{"formula": "B1 N1", "sg": "F4̄3m", "case": "B vacancy paired with C replacing B, charge +1, spin 3/2, about Cs symmetry, nucleus: B with 4 N at 1.53 to 1.58 Å, 1.53 Å from the atom with the most spin, mean of 4 alike", "xc": "HSE", "¹¹B quadrupolar coupling constant CQ [MHz]": 0.27, "quadrupolar asymmetry parameter ηQ": 0.48, "Voronoi spin population of the atom [electrons]": -0.005, "site-projected net spin of s character (PAW sphere) [electrons]": -0.004, "p-orbital spin population in the atom's PAW sphere [electrons]": -0.011}